DFT results

When an O atom (bonded to 1 In and 2 Ga; 2.48 Å from the defect) at interstitial H (charge -1; as H on metal; nearest metals Ga at 1.6 Å, Ga at 1.8 Å, Ga at 2.9 Å, Ga at 3.1 Å and In at 3.2 Å) in amorphous indium-gallium oxide (1:2 In:Ga) is calculated with r²SCAN (remark: not checked against measurements; a learned potential made the glass; usually not the lowest form at this charge; includes a lasting rearrangement of the glass; without the cell's charged background, about 0.2 eV higher per unit of positive charge; with the core hole its sign may differ), the initial-state ΔBE(O 1s) vs. the O mean in the defect-free film is -0.73 eV and the initial-state ΔBE(O 1s) vs. the same atom without the defect is -0.27 eV.
We ran r²SCAN on an O atom (bonded to 3 In and 1 Ga; 3.42 Å from the defect) at an O vacancy holding one H (charge -1; as H on metal; the missing O was bonded to 2 In and 2 Zn; nearest metals In at 1.6 Å, In at 2.0 Å, Zn at 2.1 Å, Zn at 3.2 Å and Zn at 3.5 Å) in amorphous In-Ga-Zn oxide (In:Ga:Zn = 5:1:3) (remark: not checked against measurements; a learned potential made the glass; metals trap two of the electrons, and in HSE06 such forms are almost never as stable as charge +1; without the cell's charged background, about 0.2 eV higher per unit of positive charge; with the core hole its sign may differ) and found that its initial-state ΔBE(O 1s) vs. the O mean in the defect-free film is -0.11 eV and its initial-state ΔBE(O 1s) vs. the same atom without the defect is 0.20 eV.
When an O atom (bonded to 3 Ga; 2.67 Å from the defect) at an O vacancy holding one H (charge +1; as H on metal; the missing O was bonded to 3 Ga; nearest metals Ga at 2.0 Å, Ga at 2.0 Å, Ga at 2.2 Å, Ga at 3.1 Å and Ga at 3.3 Å) in amorphous Ga2O3 is calculated with r²SCAN (remark: not checked against measurements; a learned potential made the glass; without the cell's charged background, about 0.2 eV higher per unit of positive charge; with the core hole its sign may differ), the initial-state ΔBE(O 1s) vs. the O mean in the defect-free film is 0.56 eV and the initial-state ΔBE(O 1s) vs. the same atom without the defect is 0.10 eV.
We ran r²SCAN on an O atom (bonded to 2 In and 2 Ga; 2.54 Å from the defect) at an O vacancy (charge 0; the missing O was bonded to 3 In and 1 Ga; nearest metals In at 1.9 Å, In at 2.1 Å, In at 2.4 Å, Ga at 2.4 Å and Ga at 3.7 Å) in amorphous InGaZnO_x (In/Ga/Zn molar ratio 3/2/1) (remark: not checked against measurements; a learned potential made the glass; it may ionize in a larger cell; with the core hole its sign may differ) and found that its initial-state ΔBE(O 1s) vs. the O mean in the defect-free film is 0.63 eV and its initial-state ΔBE(O 1s) vs. the same atom without the defect is 0.30 eV.
We ran r²SCAN on an O atom (bonded to 4 In; 3.60 Å from the defect) at an O vacancy (charge +2; the missing O was bonded to 1 In and 2 Ga; nearest metals Ga at 2.1 Å, Ga at 2.2 Å, In at 2.3 Å, Ga at 3.2 Å and In at 3.5 Å) in amorphous indium-gallium oxide (2:1 In:Ga) (remark: not checked against measurements; a learned potential made the glass; without the cell's charged background, about 0.2 eV higher per unit of positive charge; with the core hole its sign may differ) and found that its initial-state ΔBE(O 1s) vs. the O mean in the defect-free film is 0.26 eV and its initial-state ΔBE(O 1s) vs. the same atom without the defect is 0.37 eV.
When an O atom (bonded to 4 In; 3.18 Å from the defect) at an O vacancy holding two H (charge +2; as one H on metal and a hydroxyl; the missing O was bonded to 3 In; nearest metals In at 2.1 Å, In at 2.1 Å, In at 2.2 Å, In at 3.0 Å and In at 3.5 Å) in amorphous InGaZnO_x (In/Ga/Zn molar ratio 4/1/1) is calculated with r²SCAN (remark: not checked against measurements; a learned potential made the glass; the structure isn't a minimum in HSE06; without the cell's charged background, about 0.2 eV higher per unit of positive charge; with the core hole its sign may differ), the initial-state ΔBE(O 1s) vs. the O mean in the defect-free film is 0.26 eV and the initial-state ΔBE(O 1s) vs. the same atom without the defect is 0.10 eV.
When an O atom (bonded to 1 In and 2 Ga; 2.61 Å from the defect) at an O vacancy holding one H (charge +1; as H on metal; the missing O was bonded to 1 In and 2 Ga; nearest metals Ga at 1.7 Å, Ga at 1.8 Å, In at 2.6 Å, Ga at 3.3 Å and In at 3.7 Å) in amorphous indium-gallium oxide (1:5 In:Ga) is calculated with r²SCAN (remark: not checked against measurements; a learned potential made the glass; without the cell's charged background, about 0.2 eV higher per unit of positive charge; with the core hole its sign may differ), the initial-state ΔBE(O 1s) vs. the O mean in the defect-free film is 0.42 eV and the initial-state ΔBE(O 1s) vs. the same atom without the defect is 0.54 eV.
We ran r²SCAN on an O atom (bonded to 4 In; 3.45 Å from the defect) at interstitial H (charge -1; as a hydroxyl; nearest metals Zn at 2.5 Å, Zn at 2.7 Å, In at 2.8 Å, In at 2.8 Å and In at 3.0 Å) in amorphous indium-zinc oxide (1:1 In:Zn) (remark: not checked against measurements; a learned potential made the glass; it may ionize in a larger cell; metals trap two of the electrons, and in HSE06 such forms are almost never as stable as charge +1; without the cell's charged background, about 0.2 eV higher per unit of positive charge; with the core hole its sign may differ) and found that its initial-state ΔBE(O 1s) vs. the O mean in the defect-free film is -0.15 eV and its initial-state ΔBE(O 1s) vs. the same atom without the defect is 0.02 eV.
When an O atom (bonded to 3 Ga; 2.22 Å from the defect) at an O vacancy holding two H (charge +2; as one H on metal and a hydroxyl; the missing O was bonded to 1 In, 1 Ga and 1 Zn; nearest metals Ga at 2.0 Å, In at 2.2 Å, Zn at 2.2 Å, Ga at 3.2 Å and Ga at 3.8 Å) in amorphous InGaZnO_x (In/Ga/Zn molar ratio 1/4/1) is calculated with r²SCAN (remark: not checked against measurements; a learned potential made the glass; without the cell's charged background, about 0.2 eV higher per unit of positive charge; with the core hole its sign may differ), the initial-state ΔBE(O 1s) vs. the O mean in the defect-free film is -0.03 eV and the initial-state ΔBE(O 1s) vs. the same atom without the defect is 0.72 eV.
When an O atom (bonded to 1 In and 3 Zn; 3.22 Å from the defect) at an O vacancy holding one H (charge +1; as H on metal; the missing O was bonded to 3 In and 2 Zn; nearest metals Zn at 1.9 Å, In at 2.1 Å, In at 2.5 Å, In at 2.7 Å and Zn at 2.7 Å) in amorphous indium-zinc oxide (1:2 In:Zn) is calculated with r²SCAN (remark: not checked against measurements; a learned potential made the glass; without the cell's charged background, about 0.2 eV higher per unit of positive charge; with the core hole its sign may differ), the initial-state ΔBE(O 1s) vs. the O mean in the defect-free film is 0.14 eV and the initial-state ΔBE(O 1s) vs. the same atom without the defect is 0.07 eV.
When an O atom (bonded to 1 In, 1 Ga and 1 Zn; 3.76 Å from the defect) at an O vacancy (charge +2; the missing O was bonded to 2 In, 1 Ga and 1 Zn; nearest metals In at 2.1 Å, Ga at 2.4 Å, In at 2.7 Å, Zn at 2.7 Å and In at 3.5 Å) in amorphous InGaZnO_x (In/Ga/Zn molar ratio 2/1/1) is calculated with r²SCAN (remark: not checked against measurements; a learned potential made the glass; without the cell's charged background, about 0.2 eV higher per unit of positive charge; with the core hole its sign may differ), the initial-state ΔBE(O 1s) vs. the O mean in the defect-free film is -0.05 eV and the initial-state ΔBE(O 1s) vs. the same atom without the defect is -0.10 eV.
When an O atom (bonded to 1 In and 2 Zn; 3.06 Å from the defect) at an O vacancy with one H 2.7 Å away (charge -1; as H on metal; the missing O was bonded to 1 In, 1 Ga and 1 Zn; the metals nearest to the vacant site are Ga at 1.6 Å, Zn at 1.7 Å, In at 2.3 Å, Zn at 3.2 Å and Zn at 3.7 Å) in amorphous In-Ga-Zn oxide (In:Ga:Zn = 5:1:6) is calculated with r²SCAN (remark: not checked against measurements; a learned potential made the glass; it may ionize in a larger cell; metals trap two of the electrons, and in HSE06 such forms are almost never as stable as charge +1; without the cell's charged background, about 0.2 eV higher per unit of positive charge; with the core hole its sign may differ), the initial-state ΔBE(O 1s) vs. the O mean in the defect-free film is -0.04 eV and the initial-state ΔBE(O 1s) vs. the same atom without the defect is -0.10 eV.